{"formula": "Ta₄NiP", "sg": "I422, tetragonal", "xc": "r2SCAN", "density [g/cm³]": 14.62, "energy above competing phases [meV/atom]": 9, "cohesive energy [eV/atom]": 7.27, "states at Fermi level [per eV per atom]": 0.50}
{"formula": "SrCdPF", "sg": "P4/nmm, tetragonal", "xc": "r²SCAN+rVV10", "density [g/cm³]": 5.22, "energy above competing phases [meV/atom]": 31, "cohesive energy [eV/atom]": 3.97}
{"formula": "Hf₃Nb₂Al₃N", "sg": "P6₃/mcm, hexagonal", "xc": "r2SCAN", "density [g/cm³]": 9.03, "energy above competing phases [meV/atom]": 10, "cohesive energy [eV/atom]": 6.06, "states at Fermi level [per eV per atom]": 0.66}
{"formula": "Sc₂Mg₂N", "sg": "R3̄m, rhombohedral", "xc": "vdW-DF-cx", "density [g/cm³]": 2.74, "energy above competing phases [meV/atom]": 30, "states at Fermi level [per eV per atom]": 0.96}
{"formula": "ScHf₃N₄", "sg": "Pm3̄m, cubic", "xc": "r2SCAN", "density [g/cm³]": 11.49, "energy above competing phases [meV/atom]": 7, "cohesive energy [eV/atom]": 7.29, "states at Fermi level [per eV per atom]": 0.26}
{"formula": "ZnS", "sg": "Pbam", "xc": "r2SCAN", "density [g/cm³]": 4.05, "energy above competing phases [meV/atom]": 30, "cohesive energy [eV/atom]": 3.16, "measured": "ZnS (wurtzite, P63mc): density = 4 g/cm³ (293 to 298 K); ZnS (zinc blende, F-43m): cohesive energy = 609 kJ/mol"}
{"formula": "Pd2HfIn", "sg": "Fm-3m", "xc": "r2SCAN", "density [g/cm³]": 11.99, "energy above competing phases [meV/atom]": -26, "cohesive energy [eV/atom]": 4.97, "states at Fermi level [per eV per atom]": 0.55}
{"formula": "CrB-type tantalum monoboride", "xc": "r2SCAN", "density [g/cm³]": 14.18, "energy above competing phases [meV/atom]": -69, "cohesive energy [eV/atom]": 7.96, "states at Fermi level [per eV per atom]": 0.20, "measured": "density = 14.3 g/cm³"}
{"formula": "CaPdO₃", "sg": "Pnma, orthorhombic", "xc": "r2SCAN", "density [g/cm³]": 5.65, "energy above competing phases [meV/atom]": 41, "cohesive energy [eV/atom]": 4.59}
{"formula": "Zr2WRe3", "sg": "P63/mmc", "xc": "r2SCAN", "density [g/cm³]": 14.47, "energy above competing phases [meV/atom]": 9, "cohesive energy [eV/atom]": 7.34, "states at Fermi level [per eV per atom]": 0.87}
{"formula": "Ta₃CoB₅", "sg": "Amm2, orthorhombic", "xc": "r2SCAN", "density [g/cm³]": 12.25, "energy above competing phases [meV/atom]": 98, "cohesive energy [eV/atom]": 7.24, "states at Fermi level [per eV per atom]": 0.26}
{"formula": "Zr₆Re₆AlSi₅", "sg": "P6̄2m, hexagonal", "xc": "r2SCAN", "density [g/cm³]": 10.44, "energy above competing phases [meV/atom]": 33, "cohesive energy [eV/atom]": 6.66, "states at Fermi level [per eV per atom]": 0.38}